Mg2CdZnSe4 (Cm) / HISS / mean electron effective mass 0.18 electron masses
RbK2NbO4 (I-42m) / PBEsol / mean electron effective mass 0.60 electron masses
AuSbTe (C2/c) / r2SCAN (remark: doubtful) / mean electron effective mass 0.15 electron masses
K2MnI2Cl4 (I4/mmm) / r2SCAN (remark: doubtful: the gap is so narrow that the bands may be inverted) / mean electron effective mass 0.50 electron masses
Y2Se2Te (Immm) / r2SCAN / mean electron effective mass 0.41 electron masses
SnPt2O6 (C2/m), atomically thin sheet, 1 layer thick / HISS+SOC / mean electron effective mass 1.20 electron masses
In2TeS (R3m), atomically thin sheet, 1 layer thick / rVV10 / mean electron effective mass 0.19 electron masses
CsLiSeO4 (F-43m) / r2SCAN+rVV10 / mean electron effective mass 0.61 electron masses
BaBi2F12 (P-1), atomically thin sheet, 2 monolayers / r2SCAN+D4 / mean electron effective mass 1.11 electron masses
Ge2STe (Pmc21), sheet, 4 layers / LDA (remark: doubtful) / mean electron effective mass 0.18 electron masses
PbZn3SSe3 (Pmm2) / r2SCAN / mean electron effective mass 0.28 electron masses
BaCa3Zn2N2Sb2 (Pm) / WC (remark: doubtful: the gap is so narrow that the bands may be inverted) / mean electron effective mass 0.76 electron masses
AsP5 (Cm), atomically thin sheet, 1 layer thick / rev-vdW-DF2 / mean electron effective mass 0.18 electron masses
InBiTe2 (R3m) / LDA / mean electron effective mass 0.22 electron masses
KCuSiC (P4mm) / r2SCAN / mean electron effective mass 0.37 electron masses
Cs2AuP (Cmcm) / PBEsol / mean electron effective mass 0.37 electron masses